Cu at the coincidence interface of Mo(110) with Al-terminated α-Al2O3(0001), most stable site, one solute atom per 0.77 nm², matched at 11:4 surface cells, rotated by 7.1°, Al2O3 strained by 2.4% and -3.9%
functional: DFT-r2SCAN
remark: an idealized interface, with no sites tried inside the Al2O3
r_min(Cu–O) measured from the solute: 1.98 Å
r_min(Cu–Mo) measured from the solute: 2.41 Å
r_min(Cu–Al) measured from the solute: 2.42 Å
Bader charge of the Cu solute: -0.45 e
site volume of the Cu solute from Voronoi tessellation: 13.9 Å3